Computed values

crystal	symmetry	case	functional	remark	result
MnPtSe2S2	P2/m	-	r2SCAN	not the ground state	magnetization M 0.50 μB/atom
CuIrS2(11-20) surface	#166	10.7-Å-thick slab	r2SCAN	-	E_vac − E_VBM 5.33 eV
AgAl3As2Se2	P-4m2	P substituting for Se, 1 in 8	LDA	doubtful	total spin moment m_s of the cell 0.129 μB; maximum local spin moment 0.023 μB
Fe5Si	#65	-	PBEsol	-	isotropic aggregate V_P 6.862 km s⁻¹; speed of sound (shear waves, polycrystal) 3.677 km s⁻¹; Θ_D (elastic) 555.9 K